[PBEsol] InGaPAs (space group P3m1), Pb_{In} center, site fraction 1/9 (remark: doubtful): substitutional energy = 1.3 eV
[PBEsol] ordered Sn0.5Ge0.5Te (space group P4/mmm), (110) surface plane, 6.1 Å thick: γ_surf = 0.2 J m⁻²